Calculated properties

In₃AlN₄ (R3m)
functional: HSE06
ΔEf: -0.2 eV per atom

InGa₅BAs₇ (R3m)
functional: GFN1-xTB (tight binding)
lowest ω_opt(Γ) (< 0 if imaginary): 23.36 cm-1

ZrS3 (P21/m), -2% uniaxial strain along [100]
functional: PET-OMat-S+D3(BJ) (machine-learned potential)
mean atomic volume: 20 A^3/atom

MgYAuAg (F4̄3m)
functional: PET-OMAD-S (machine-learned potential)
polycrystalline shear modulus in the Voigt-Reuss-Hill approximation: 22.94 GPa
E_VRH: 62.82 GPa
elastic stiffness constant C11: 105.9 GPa
elastic stiffness constant C12: 67.01 GPa
elastic stiffness constant C44: 25.64 GPa
ν_VRH: 0.369

Y₂SbO₂ (I4/mmm)
functional: SevenNet-l3i5 (machine-learned potential)
B0: 75 GPa

Mn₄Al₃Si (P4/mmm), (001)-plane biaxial strain: +2.25%
functional: PBEsol
magnetic moment: 0.8 μ_B/atom

MgZrRu₄ (F4̄3m)
functional: r2SCAN+D3(BJ)-ATM
mean atomic volume: 16 A^3/atom

Ti₂Rh₂BiAs (P4̄m2)
functional: r2SCAN+D3(BJ)
ΔEf: -0.8 eV per atom